When HfTi3NbN5 in Cm is calculated with r2SCAN, the ΔE$_{f}$ is -1.8 eV per atom.